First-principles data

hydroxyl-terminated α-Al2O3(0001) at a bridging OH coverage of 15.3 nm⁻², C atom (in a molecule with no bond to the surface; bonded to 3 H and N; one of 4 alike) of intact adsorbed Mo(NtBu)2(NMe2)2, at a coverage of 0.73/nm² / r²SCAN ΔSCF on r²SCAN+rVV10 geometries (remark: not checked against measurements) / C 1s core-level shift (CLS) vs. C bonded to 3 H and N in gas-phase Mo(NtBu)2(NMe2)2: -0.87 eV / initial-state part of the C 1s shift (relative to C bonded to 3 H and N in gaseous Mo(NtBu)2(NMe2)2): -0.06 eV / final-state (screening) part of the C 1s shift (relative to C bonded to 3 H and N in gaseous Mo(NtBu)2(NMe2)2): -0.81 eV
SiO2(101) (α-cristobalite, single SiOH: 4.9 nm⁻²), C atom (in C8H23HfN4; bonded to 3 H and N; C-N 1.45 Å; one of 2 alike) of the adsorbed product of the step O-Hf(NEtMe)3* + Me2NNH2 → O-Hf(NEtMe)2(NHNMe2)* + HNEtMe (earlier: Hf(NEtMe)4 binds at O-H and loses NEtMe as HNEtMe), at a coverage of 0.61/nm² / r²SCAN ΔSCF on r²SCAN+rVV10 geometries (remark: not checked against measurements; the product may have lower forms) / core-level C 1s binding-energy shift (relative to C bonded to 3 H and N in gaseous Me2NNH2, a mean over 2 such atoms): -0.72 eV / initial-state part of the C 1s shift (relative to C bonded to 3 H and N in gaseous Me2NNH2, a mean over 2 such atoms): 0.27 eV / final-state (screening) part of the C 1s shift (relative to C bonded to 3 H and N in gaseous Me2NNH2, a mean over 2 such atoms): -0.99 eV
amorphous HfO2 with 6.7 OH per nm², C atom (in C7H11HfN; bonded to 3 H and N; one of 2 alike) of the adsorbed product of the step O-H* + O-Hf(C5H5)(NMe2)2* → (O)2Hf(C5H5)(NMe2)* + HNMe2 (earlier: HfCp(NMe2)3 binds at O-H and loses NMe2 as HNMe2), coverage 0.84 per nm² / PBEsol ΔSCF on r²SCAN+rVV10 geometries (remark: not checked against measurements; one small patch, and a learned potential made the glass; the product may have lower forms) / ΔBE(C 1s) vs. C bonded to 3 H and 1 N in HfCp(NMe2)3(g): -1.02 eV